{"compound": "Ta3S4", "space_group": "P63/m", "method": "DFT (r2SCAN)", "ΔE_f [eV atom⁻¹]": -1.14}
{"compound": "Ni2PdPtFe2", "space_group": "P4/mmm", "method": "DFT (LDA)", "remark": "doubtful: it includes the strain energy of another functional's geometry", "ΔE_f [eV atom⁻¹]": 0.03}
{"compound": "HgIn2PbI2Cl2", "space_group": "Cm", "method": "DFT (PBEsol)", "ΔE_f [eV atom⁻¹]": -0.69}
{"compound": "Al4In8P6Sb3As3", "space_group": "Cm", "method": "DFT (r2SCAN)", "ΔE_f [eV atom⁻¹]": -0.37}
{"compound": "LuYCsBr7", "space_group": "Amm2", "method": "PET-OMat-S (machine-learned potential)", "ΔE_f [eV atom⁻¹]": -1.99}
{"compound": "Pb2Cd2Rb3Cs", "space_group": "Pm", "method": "DFT (LDA)", "remark": "doubtful: it includes the strain energy of another functional's geometry", "ΔE_f [eV atom⁻¹]": -0.18}
{"compound": "Sn2Al3CoY3", "space_group": "P-62m", "method": "r2SCAN+rVV10", "ΔE_f [eV atom⁻¹]": -0.68}
{"compound": "ZnRhRuTi", "space_group": "P4mm", "method": "TM", "remark": "doubtful: it includes the strain energy of another functional's geometry", "ΔE_f [eV atom⁻¹]": -0.58}
{"compound": "ZnCd3Se4", "space_group": "Amm2", "method": "DFT (r2SCAN)", "ΔE_f [eV atom⁻¹]": -0.72}
{"compound": "AgZnVO4", "space_group": "I-4", "method": "mBEEF", "remark": "doubtful: it includes the strain energy of another functional's geometry", "ΔE_f [eV atom⁻¹]": -1.83}
{"compound": "Sn8Co4Rh4SrBa3", "space_group": "I4mm", "method": "r2SCAN+rVV10", "ΔE_f [eV atom⁻¹]": -0.35}
{"compound": "Zr3Ag5", "space_group": "P4/mmm", "method": "PET-MAD-S 1.6 (machine-learned potential)", "remark": "doubtful: it relaxed to a cell whose proportions differ from the given one's by over 8%", "ΔE_f [eV atom⁻¹]": -0.01}